* CrVO4-type indium orthophosphate: HSEsol E_form -2.21 eV atom⁻¹
* BeB₂O₄ (R-3, #148): DFT-r2SCAN E_form -2.71 eV atom⁻¹
* PtMo₅Ge₂ (I4/mcm, #140), (100) face: DFT-r2SCAN work function φ 3.98 eV
* CaTl₂Te₂ (R-3m, #166), H in an interstitial position (Hᵢ): the study of a defect (r2SCAN, against HSE06's band edges) energy of formation of the defect with the Fermi energy at the gap centre, in the growth limit that favours it 1.50 eV
* Al₄GeSb₂Te (I-42m, #121): G0W0 with spin-orbit coupling calculated bandgap energy 1.65 eV
* TaAsO₄ (Pna2₁, #33): DFT-r2SCAN magnetization M 0.00 Bohr magnetons per atom
* Ir₃Os₂Nb₃ (P4₂/n, #86): DFT-r2SCAN E_form -0.37 eV atom⁻¹
* Li29MgZnO(CN2)15(NH2) (Cm): r2SCAN+rVV10 E_form -0.77 eV atom⁻¹
* Y3BiO6 (Ia-3): DFT-HSE06 calculated minimum vertical gap between the valence and conduction bands 3.53 eV, calculated fundamental gap including spin–orbit effects 3.24 eV
* Pd₅Sr (P6/mmm, #191), (21-30) face: DFT-r2SCAN work function φ 3.83 eV
* Sc₈ZnMg₃Se₁₆ (R3m, #160): r2SCAN+rVV10 E_form -1.78 eV atom⁻¹
* TlNaCs₂F₆ (Fm-3m, #225): r2SCAN+rVV10 bulk modulus B 44 GPa
* MoTiN₂ (P6₃/mmc, #194), (10-13) face: learned potential, on a structure that it relaxed and DFT didn't Cl adsorption energy from a machine-learned potential (geometry optimized with that potential, not DFT) -2.65 eV
* BaSi₇N₁₀ (P1, #1): DFT-r2SCAN shear modulus of elasticity 110 GPa, elastic modulus 268 GPa
* InTlF₄ (C2/c, #15): DFT-r2SCAN shear modulus of elasticity 17 GPa, elastic modulus 43 GPa
* Ta₂SnO₆ (C2, #5): DFT-r2SCAN mass density 7.24 g cm⁻³, cohesive energy of the solid 6.67 eV atom⁻¹
* SnGeTeSe (Pmc2₁, #26): optB86b-vdW area-normalized exfoliation energy 32.8 meV Å⁻²
* Tl2TiO5 (Pnma), gap: HSE06, wavelength: 589, thickness: 500: DFT-r2SCAN calculated Kane energy at the minimum direct band gap 0.00 eV
* Rh3PtGe4 (Pm): revTPSS mass density 10.90 g cm⁻³, total density of states (TDOS) at EF 0.25 per eV per atom
* L12 Co₃Ta: DFT-r2SCAN E_form -0.08 eV atom⁻¹
* manganese aluminum germanide (P4mm, #99), (001) face: DFT-r2SCAN surface formation energy 1.22 J/m^2
* Ga₂Ca₅HI (I4/mcm, #140): DFT-PBEsol calculated bandgap energy 0.00 eV
* VNb₃₁Ge₁₅B (P1, #1): DFT-r2SCAN shear modulus of elasticity 102 GPa, elastic modulus 259 GPa
* Pt₂NiCr (P4/mmm, #123): DFT-r2SCAN average volume per atom 13.7 A^3/atom